Calculated properties

Formula	Space group	Theory	E$_{mix}$ (ref. Ga$_4$PAs$_2$Sb and In$_4$PAs$_2$Sb, both Pm) [meV atom⁻¹]
InGa$_3$PAs$_2$Sb	Pm	GGA-PBE	40.95